First-principles data

[r2SCAN+rVV10//rev-vdW-DF2] reaction Mo(N(CH3)2)2* → Mo(CH3NCH2)(N(CH3)2)* + H* on Mo/N-terminated β-Mo2N(001) (remark: this method puts whole depositions too far uphill): ΔE of reaction with adsorbates at infinite separation = -0.27 eV
[r2SCAN+rVV10] amorphous MoO3 with 4.1 OH per nm² (a model of molybdenum's native oxide), reaction O-H* + Ru(C6H6)(chd) → O-Ru(chd)(C6H6·H)* (Ru(C6H6)(chd) = (benzene)(1,3-cyclohexadiene)ruthenium), 1.46 nm² cell (remark: not checked against measurements; one patch of a glass that a learned potential made): reaction energy from the separated reactants to the adsorbed products = -1.28 eV
[rev-vdW-DF2] elementary step CCHCHCHC* → CCHCHCC* + H* at the Al/Sc-terminated (111) surface of Al3Sc (remark: not checked against measurements): ΔE of reaction with adsorbates at infinite separation = 0.43 eV
[rev-vdW-DF2//r2SCAN+rVV10] clean Ru(0001), reaction HfCp2Cl2 → C10H9Cl2Hf* + H* (by C-H scission; HfCp2Cl2 = dichlorobis(cyclopentadienyl)hafnium), 1.01 nm² cell (remark: not checked against measurements; other bonds change too): E(adsorbed products) − E(separated reactants), with the surface annealed = -2.07 eV
[r2SCAN+rVV10//rev-vdW-DF2] dissociation of adsorbed Al(CH3)3I into adsorbed Al(CH3)2I and CH3 on the Al-terminated Al3Ta(110) surface (remark: this method puts whole depositions too far uphill): ΔE of reaction with adsorbates at infinite separation = -0.68 eV
[r2SCAN+rVV10//rev-vdW-DF2] elementary step CH3N* → CH2N* + H* at the Al/Ni-terminated (110) surface of NiAl (remark: not checked against measurements): ΔE of reaction with adsorbates at infinite separation = 0.24 eV
[RPBE//rev-vdW-DF2] surface decomposition of CO2* to CO* + O* on the Al termination of RuAl(100) (remark: not checked against measurements): ΔE of reaction with adsorbates at infinite separation = 0.18 eV
[PBE0-D3(BJ) on r2SCAN+rVV10 geometries] a-Si3N4, reaction Si-N + H2S → Si-SH + H-N of one molecule with one Si-N bond, at one 1.78 Å bond picked for a low transition state, with the attacked Si bonded to 4 N, and the leaving N to 3 Si at angles of 116° and 125° to the bond (remark: the same calculation in r2SCAN+rVV10 missed its lab check on reaction energies; a learned potential made the glass; other bonds change too; the molecule splits at another bond first; the attacked bond doesn't fully break): ΔE_rxn (vs. free molecule + empty glass, negative = favourable) = 1.89 eV
[r2SCAN+rVV10//rev-vdW-DF2] *CO2 → *CO + *O over Mo(111) (remark: not checked against measurements): ΔE of reaction with adsorbates at infinite separation = -0.58 eV
[r2SCAN+rVV10//rev-vdW-DF2] elementary step CH3F* → CH3* + F* at the Ni/Si-terminated (111) surface of NiSi (remark: not checked against measurements): ΔE of reaction with adsorbates at infinite separation = -3.46 eV
[RPBE//rev-vdW-DF2] reaction cyclo[CCCHCHCH]* → CCHCHCHC* on Mo/Si-terminated tetragonal MoSi2(110) (remark: not checked against measurements): ΔE of reaction with adsorbates at infinite separation = 0.42 eV
[rev-vdW-DF2] SiCl2I2_ads → SiClI2_ads + Cl_ads on silicon-terminated TiSi2(111) with the C54 structure (remark: not checked against measurements): ΔE of reaction with adsorbates at infinite separation = -0.93 eV
[RPBE//rev-vdW-DF2] reaction Mo((CH3)3CN)2(N(CH3)2)* → Mo((CH3)3CN)2* + N(CH3)2* on Si-terminated Mo3Si(110) (remark: this method puts whole depositions too far uphill): ΔE of reaction with adsorbates at infinite separation = -0.55 eV
[rev-vdW-DF2//r2SCAN+rVV10] amorphous SiO2 with 4.1×10¹⁴ OH/cm², reaction O-H* + HfCp(NMe2)3 → O-Hf(C5H5)(NMe2)2* + HNMe2 (HfCp(NMe2)3 = (cyclopentadienyl)tris(dimethylamido)hafnium) at a full inhibitor layer of 1,3-dimethylimidazol-2-ylidene (bound by IMe + H* → C5H9N2*; 0.7 per nm²), 1.45 nm² cell (remark: not checked against measurements; one patch of a glass that a learned potential made; the slab has a lower form): reaction energy from the separated reactants to the adsorbed products = -1.91 eV
[rev-vdW-DF2] scission of surface-bound CH2NH2 into surface-bound CH2 and NH2 on the Al/Co termination of CoAl(110) (remark: not checked against measurements): ΔE of reaction with adsorbates at infinite separation = -0.30 eV
[optB88-vdW//r2SCAN+rVV10] wurtzite CoO(0001) with 5.7 bridging OH per nm² (a model of cobalt's native oxide), reaction O-H* + Ru(dmbd)(CO)3 → O-Ru(CO)3(dmbd·H)* (Ru(dmbd)(CO)3 = tricarbonyl(2,3-dimethylbutadiene)ruthenium), 1.40 nm² cell (remark: not checked against measurements; this method nearly closes the oxide's gap): E(adsorbed products) − E(separated reactants), with the surface annealed = -0.84 eV
[optB88-vdW//rev-vdW-DF2] elementary step HCO* → CH* + O* at the Al/Rh-terminated (110) surface of RhAl (remark: not checked against measurements): ΔE of reaction with adsorbates at infinite separation = -0.29 eV
[rev-vdW-DF2] the reaction Ta(NH)Br5* + H* → Ta(NH)Br4* + HBr* on N-terminated ε-TaN(10-11) (remark: this method puts whole depositions too far uphill): ΔE of reaction with adsorbates at infinite separation = -0.12 eV
[r2SCAN+rVV10//rev-vdW-DF2] dissociation AlH2(acac)* → AlH2* + acac* on the Al/Ir-terminated IrAl(110) surface, acac: acetylacetonate (remark: this method puts whole depositions too far uphill; a bond is so stretched that an adsorbate may be little more than its pieces): ΔE of reaction with adsorbates at infinite separation = 1.53 eV
[r2SCAN+rVV10] a-WO3 with 4.1 OH/nm² (W native oxide model), reaction RuCp2 → Ru(C5H5)* + C5H5* (RuCp2 = bis(cyclopentadienyl)ruthenium), 1.46 nm² cell (remark: not checked against measurements; one patch of a glass that a learned potential made): reaction energy from the separated reactants to the adsorbed products = 1.75 eV
[ωB97M-V//r2SCAN+rVV10] hydrogen-covered Si0.75Ge0.25 (001) surface with 2×1 periodicity, apart from the reaction site, reaction Cl* + H* → HCl(g) (recombinative desorption) at the two atoms of one dimer (Si-Cl and Si-H), 2.41 nm² cell (remark: not checked against measurements; one random arrangement of the alloy): reaction energy to the separated products = 3.16 eV, surface reaction energy excluding product desorption = 2.93 eV, desorption energy E_des (gaseous product) = 0.22 eV
[optB88-vdW//rev-vdW-DF2] RhCl2* + H* → RhCl* + HCl* on Rh(111) (remark: this method puts whole depositions too far uphill): ΔE of reaction with adsorbates at infinite separation = 1.62 eV
[rev-vdW-DF2] CH3OH* + F* → CH3O* + HF* on W(110) (remark: not checked against measurements): ΔE of reaction with adsorbates at infinite separation = 0.14 eV
[optB88-vdW//rev-vdW-DF2] dissociation of surface-bound cyclo[CH2CH2CH2CH2CH2] into cyclo[CH2CH2CH2CH2CH]* and H* on NbSi2(10-12) terminated by Si (remark: not checked against measurements): ΔE of reaction with adsorbates at infinite separation = -0.30 eV
[RPBE//r2SCAN+rVV10] fluorine-terminated m-HfO2(-111) with a F surface density of 18.3 nm⁻², ligand transfer F* + AlH(CH3)2 → H* + AlF(CH3)2, which hands H to a top Hf atom (originally bonded to 5 F and 3 O), 1.31 nm² cell (remark: not checked against measurements; other bonds change too; the starting site has a lower form; the surface is metastable, as it has a lower form): overall reaction energy, separated reactants to separated products = -0.41 eV, ΔE from separated reactants to adsorbed products, prior to desorption = -1.37 eV, desorption energy of the product molecule = 0.96 eV
[r2SCAN+rVV10//rev-vdW-DF2] the reaction Al(CH3CH(CH2)CH3)(acac)* → Al(acac)* + CH3CH(CH2)CH3* on Al-terminated θ-CuAl2(001), acac: acetylacetonate (remark: this method puts whole depositions too far uphill; the surface itself rearranges): ΔE of reaction with adsorbates at infinite separation = 0.94 eV
[r2SCAN+rVV10//rev-vdW-DF2] Al–ligand bond cleavage in Al(N(CH3)3)* to give Al* + N(CH3)3* on Ni(111) (remark: this method puts whole depositions too far uphill): ΔE of reaction with adsorbates at infinite separation = 0.31 eV
[optB88-vdW//r2SCAN+rVV10] TiN(100) (clean surface), reaction [C5H4N]* + MoF6 → F* + [C5H4N]MoF5* at a full inhibitor layer of pyridine (bound by pyridine → C5H4N* + ½ H2; 4.5 per nm²), 1.78 nm² cell (remark: not checked against measurements; in the adsorbed product the ligand only bridges to the surface): reaction energy from the separated reactants to the adsorbed products = -1.30 eV
[rev-vdW-DF2] reaction Ir(EtCp)(cod)* → Ir(EtCp)* + cod* on Si-terminated IrSi(011) (axes b < a < c), cod: 1,5-cyclooctadiene (remark: this method puts whole depositions too far uphill): ΔE of reaction with adsorbates at infinite separation = -2.05 eV
[RPBE//r2SCAN+rVV10] Si(100)-(2×1):H with one H on each dimer atom, etch step (*Si)SiH3 + H(g) → *Si• + SiH4(g) (H• breaking the last Si-Si back bond; once the site has reacted with 2 H2), 1.18 nm² cell (remark: not checked against measurements): overall reaction energy, separated reactants to separated products = -1.94 eV, ΔE from separated reactants to adsorbed products, prior to desorption = -1.75 eV, desorption energy of the product molecule = -0.20 eV
[r2SCAN+rVV10] clean Si(001)-(2×1) apart from the reaction site, reaction SiH2* → SiH* + H* (decomposition of an adsorbed fragment; the group's H moves to a surface Si atom that is bonded to its site) bridging neighbouring atoms of two dimers in one row (Ge and Ge), 2.36 nm² cell (remark: not checked against measurements): ΔEr to the product at the lowest-energy site found = -0.46 eV
[ωB97M-V//r2SCAN+rVV10] amorphous Si2N2O slab bearing NH2 (1.7 nm⁻²), OH (3.4 nm⁻²) and NH (3.4 nm⁻²), reaction N-H* + PH2(tBu) → N-PH(tBu)* + H2 (PH2(tBu) = (tert-butyl)phosphine), 1.18 nm² cell (remark: not checked against measurements; its edge-sharing tetrahedra may be unusually reactive; one patch of a glass that a learned potential made; the slab has a lower form): overall reaction energy, separated reactants to separated products = -0.09 eV